{"compound": "Zn2SnO4 (P4122) containing 7.7×10²⁰ cm⁻³ substitutional Mo on Zn sites (3.12% site fraction)", "system": "neutral dopants periodically arranged on sites with 6-fold oxygen coordination, undoped lattice constants from r2SCAN, SOC omitted", "method": "TASK on r2SCAN geometries", "remark": "not checked against measurements", "theoretical average position of the spin-majority impurity-derived gap band with respect to the valence band top [eV]": 1.78, "theoretical lower edge of the majority-spin in-gap impurity band relative to the VBM [eV]": 1.60, "theoretical upper edge of the majority-spin impurity band in the gap, measured from the valence band maximum [eV]": 1.91, "occupation of the spin-up (majority) impurity band in the bandgap [%]": 100, "proportion of the impurity-induced majority-spin gap states residing on molybdenum [%]": 78, "combined contribution of the sites adjacent to the Mo dopant to the spin-majority defect band in the gap [%]": 13}
{"compound": "the reactant complex of the gas-phase abstraction Ru(cod)(CO)3 + Cl → Ru(cyclo[CH2CH2CHCHCH2CHCHCH])(CO)3 + HCl", "system": "doublet; cod: 1,5-cyclooctadiene", "method": "PW6B95-D3(BJ)//ωB97X-D3(BJ)", "remark": "not checked against measurements", "ΔH_298 with respect to the isolated reactants [kJ/mol]": -180.7}